PET-OMat-S (machine-learned potential) gives Rb2NiBrCl2I in Amm2 a shear modulus (Hill average) of 5.96 GPa, a Young's modulus (Hill average) of 14.81 GPa, a Poisson's ratio (Hill average) of 0.243, a longitudinal speed of sound in a polycrystal of 2.312 km/s, a transverse speed of sound in a polycrystal of 1.347 km/s and an elastic Debye temperature of 133.9 K.
MACE-MPA-0+D3(BJ) (machine-learned potential) predicts that BiAgSeTe in R-3m has a shear modulus (Hill average) of 11.33 GPa, a Young's modulus (Hill average) of 30.81 GPa, an elastic constant C11 of 55.26 GPa, an elastic constant C12 of 36.52 GPa, an elastic constant C13 of 25.54 GPa and an elastic constant C33 of 46.61 GPa.
PET-OMat-S (machine-learned potential) gives Ni2CuPb in Pmmn a shear modulus (Hill average) of 32.82 GPa, a Young's modulus (Hill average) of 88.42 GPa, a Poisson's ratio (Hill average) of 0.347, a longitudinal speed of sound in a polycrystal of 3.530 km/s, a transverse speed of sound in a polycrystal of 1.708 km/s and an elastic Debye temperature of 235.3 K.
MACE-MPA-0 (machine-learned potential) predicts that NaCdSi in P4/nmm has a shear modulus (Hill average) of 14.24 GPa, a Young's modulus (Hill average) of 37.27 GPa, an elastic constant C11 of 53.64 GPa, an elastic constant C12 of 13.05 GPa, an elastic constant C13 of 27.41 GPa and an elastic constant C33 of 52.46 GPa.
rev-vdW-DF2 predicts that HfZr2S2Se4 in P3m1 has a shear modulus (Hill average) of 24.47 GPa, a Young's modulus (Hill average) of 59.45 GPa, an elastic constant C11 of 117.9 GPa, an elastic constant C12 of 23.36 GPa and an elastic constant C13 of 9.12 GPa.
PET-MAD-S 1.6 (machine-learned potential) predicts that HgSnAs2 in Cm has a shear modulus (Hill average) of 18.16 GPa, a Young's modulus (Hill average) of 49.07 GPa, a Poisson's ratio (Hill average) of 0.351, a longitudinal speed of sound in a polycrystal of 3.421 km/s, a transverse speed of sound in a polycrystal of 1.637 km/s and an elastic Debye temperature of 178.9 K.
PET-OMAD-S (machine-learned potential) predicts that Cu2B2S3Se in Pc has a shear modulus (Hill average) of 60.94 GPa, a Young's modulus (Hill average) of 155.3 GPa, a highest zone-centre vibration of the computed cell of 648.0 cm⁻¹, an energy relative to the C2 order with 50% unlike pairs of 2.839 meV/atom, a Poisson's ratio (Hill average) of 0.274 and a longitudinal speed of sound in a polycrystal of 6.477 km/s.
PET-OMat-S (machine-learned potential) predicts that CoAg7 in Fm-3m (remark: not the ground state) has a shear modulus (Hill average) of 24.43 GPa, a Young's modulus (Hill average) of 67.24 GPa, an elastic constant C11 of 106.9 GPa, an elastic constant C12 of 82.50 GPa, an elastic constant C44 of 38.76 GPa and a Poisson's ratio (Hill average) of 0.376.
MACE-MPA-0 (machine-learned potential) predicts that Fe9Al2In in P-3m1 has a shear modulus (Hill average) of 40.61 GPa, a Young's modulus (Hill average) of 111.1 GPa, an elastic constant C11 of 250.9 GPa, an elastic constant C12 of 102.0 GPa, an elastic constant C13 of 70.13 GPa and an elastic constant C33 of 276.9 GPa.
r²SCAN+D3(BJ) gives SnZrBr6 in C2/m a shear modulus (Hill average) of 10.00 GPa, a Young's modulus (Hill average) of 25.42 GPa and a Poisson's ratio (Hill average) of 0.271.
SevenNet-l3i5 (machine-learned potential) gives SrY2H8 in P4/mmm a shear modulus (Hill average) of 22.54 GPa, a Young's modulus (Hill average) of 57.18 GPa, an elastic constant C11 of 61.24 GPa, an elastic constant C12 of 35.41 GPa, an elastic constant C13 of 22.97 GPa and an elastic constant C33 of 86.15 GPa.
MACE-MPA-0 (machine-learned potential) predicts that TaRh6Al5 in Cmmm (remark: doubtful: the cell is unstable against strain in DFT) has a shear modulus (Hill average) of 61.30 GPa, a Young's modulus (Hill average) of 167.8 GPa, a Poisson's ratio (Hill average) of 0.369, a longitudinal speed of sound in a polycrystal of 5.649 km/s, a transverse speed of sound in a polycrystal of 2.577 km/s and an elastic Debye temperature of 358.9 K.
PET-OMat-S (machine-learned potential) predicts that V2Ir5Mn in Amm2 has a shear modulus (Hill average) of 152.9 GPa, a Young's modulus (Hill average) of 380.9 GPa, a Poisson's ratio (Hill average) of 0.245, a longitudinal speed of sound in a polycrystal of 5.168 km/s, a transverse speed of sound in a polycrystal of 3.001 km/s and an elastic Debye temperature of 414.7 K.
SevenNet-l3i5 (machine-learned potential) predicts that Ni3AgSn2Sb in Cm has a shear modulus (Hill average) of 30.00 GPa, a Young's modulus (Hill average) of 81.23 GPa, a Poisson's ratio (Hill average) of 0.354, a longitudinal speed of sound in a polycrystal of 3.922 km/s, a transverse speed of sound in a polycrystal of 1.866 km/s and an elastic Debye temperature of 239.8 K.
rVV10 predicts that ScSiS3 in P-31m has a shear modulus (Hill average) of 19.43 GPa, a Young's modulus (Hill average) of 49.24 GPa, an elastic constant C11 of 117.6 GPa, an elastic constant C12 of 29.29 GPa and an elastic constant C13 of 9.82 GPa.
PET-OMat-S+D3(BJ) (machine-learned potential) predicts that In3GaTe4 in P3m1 has a shear modulus (Hill average) of 13.63 GPa, a Young's modulus (Hill average) of 34.70 GPa, an elastic constant C11 of 52.66 GPa, an elastic constant C12 of 19.87 GPa, an elastic constant C13 of 12.88 GPa and an elastic constant C33 of 37.67 GPa.
DFT-r2SCAN gives CaAu5 in P6/mmm a shear modulus (Hill average) of 31.86 GPa, a Young's modulus (Hill average) of 87.28 GPa, an elastic constant C11 of 158.1 GPa, an elastic constant C12 of 82.92 GPa, an elastic constant C13 of 83.78 GPa and an elastic constant C33 of 190.5 GPa.
PET-OMat-S (machine-learned potential) gives ordered SrMg0.5Cd1.5 in Cm (on the lattice of Sr2MgAl3) a shear modulus (Hill average) of 14.76 GPa, a Young's modulus (Hill average) of 40.24 GPa, a Poisson's ratio (Hill average) of 0.363, a longitudinal speed of sound in a polycrystal of 3.526 km/s, a transverse speed of sound in a polycrystal of 1.634 km/s and an elastic Debye temperature of 182.9 K.
PET-OMAD-S (machine-learned potential) gives PdCuSn4 in P4/mmm a shear modulus (Hill average) of 16.03 GPa, a Young's modulus (Hill average) of 45.02 GPa, an elastic constant C11 of 97.91 GPa, an elastic constant C12 of 77.62 GPa, an elastic constant C13 of 60.28 GPa and an elastic constant C33 of 116.3 GPa.
PET-OMAD-S (machine-learned potential) predicts that SrLaCu2In12 in I4/mmm has a shear modulus (Hill average) of 13.11 GPa, a Young's modulus (Hill average) of 36.13 GPa, an elastic constant C11 of 71.23 GPa, an elastic constant C12 of 31.81 GPa, an elastic constant C13 of 43.28 GPa and an elastic constant C33 of 64.50 GPa.
PET-OMAD-S (machine-learned potential) predicts that KAlSeS in P1 has a shear modulus (Hill average) of 7.80 GPa, a Young's modulus (Hill average) of 20.22 GPa, a highest zone-centre vibration of the computed cell of 486.5 cm⁻¹, an energy relative to the C2 order of -1.774 meV/atom, a Poisson's ratio (Hill average) of 0.297 and a longitudinal speed of sound in a polycrystal of 3.186 km/s.
MACE-MPA-0 (machine-learned potential) gives ordered Si0.5Sn0.5 in P63mc a shear modulus (Hill average) of 26.28 GPa, a Young's modulus (Hill average) of 69.91 GPa, an elastic constant C11 of 104.7 GPa, an elastic constant C12 of 53.58 GPa, an elastic constant C13 of 46.84 GPa and an elastic constant C33 of 113.7 GPa.
MACE-MPA-0 (machine-learned potential) gives ordered Cd0.5Hg0.5Te in P4/mmm a shear modulus (Hill average) of 15.90 GPa, a Young's modulus (Hill average) of 42.41 GPa, an elastic constant C11 of 63.16 GPa, an elastic constant C12 of 35.91 GPa, an elastic constant C13 of 28.85 GPa and an elastic constant C33 of 68.77 GPa.
PET-MAD-S 1.6 (machine-learned potential) predicts that TaPt6Sn in P4/mmm (on the lattice of TaPt6Ga) has a shear modulus (Hill average) of 89.33 GPa, a Young's modulus (Hill average) of 238.0 GPa, an elastic constant C11 of 339.9 GPa, an elastic constant C12 of 178.8 GPa, an elastic constant C13 of 186.9 GPa and an elastic constant C33 of 343.5 GPa.
SevenNet-0 (machine-learned potential) predicts that Y2TaNbO8 in P2 has a shear modulus (Hill average) of 59.14 GPa, a Young's modulus (Hill average) of 153.7 GPa, a Poisson's ratio (Hill average) of 0.300, a longitudinal speed of sound in a polycrystal of 5.719 km/s, a transverse speed of sound in a polycrystal of 3.059 km/s and an elastic Debye temperature of 436.1 K.
DFT-PBEsol predicts that Cs2KRbTe6 in Cm has a shear modulus (Hill average) of 9.15 GPa, a Young's modulus (Hill average) of 23.07 GPa, a Poisson's ratio (Hill average) of 0.261, a longitudinal speed of sound in a polycrystal of 2.436 km/s and a transverse speed of sound in a polycrystal of 1.386 km/s.
PET-OMAD-S (machine-learned potential) predicts that ZnCd4S3Se2 in R3m has a shear modulus (Hill average) of 18.32 GPa, a Young's modulus (Hill average) of 49.74 GPa, an elastic constant C11 of 87.12 GPa, an elastic constant C12 of 44.95 GPa, an elastic constant C13 of 40.84 GPa and an elastic constant C33 of 97.52 GPa.
DFT-PBEsol predicts that Li2MoO4 in Fd-3m has a shear modulus (Hill average) of 38.08 GPa, a Young's modulus (Hill average) of 97.00 GPa, an elastic constant C11 of 106.2 GPa, an elastic constant C12 of 54.11 GPa and an elastic constant C44 of 49.09 GPa.
MACE-MPA-0 (machine-learned potential) gives Ti3CoNi2Si3 in P3m1 a shear modulus (Hill average) of 35.48 GPa, a Young's modulus (Hill average) of 97.60 GPa, an elastic constant C11 of 174.1 GPa, an elastic constant C12 of 97.06 GPa, an elastic constant C13 of 113.8 GPa and an elastic constant C33 of 178.9 GPa.
r²SCAN+D3(BJ) gives Hf2PtSe6 in R-3 a shear modulus (Hill average) of 17.90 GPa, a Young's modulus (Hill average) of 45.49 GPa, an elastic constant C11 of 97.27 GPa, an elastic constant C12 of 33.70 GPa and an elastic constant C13 of 12.65 GPa.
DFT-PBEsol predicts that KInTe in Cmcm has a shear modulus (Hill average) of 11.56 GPa, a Young's modulus (Hill average) of 29.30 GPa, a Poisson's ratio (Hill average) of 0.268, a longitudinal speed of sound in a polycrystal of 2.898 km/s, a transverse speed of sound in a polycrystal of 1.632 km/s and an elastic Debye temperature of 163.8 K.
SevenNet-l3i5 (machine-learned potential) predicts that CaGeAs2O8 in C2/m has a shear modulus (Hill average) of 43.44 GPa, a Young's modulus (Hill average) of 105.4 GPa, a Poisson's ratio (Hill average) of 0.213, a longitudinal speed of sound in a polycrystal of 5.373 km/s, a transverse speed of sound in a polycrystal of 3.245 km/s and an elastic Debye temperature of 453.1 K.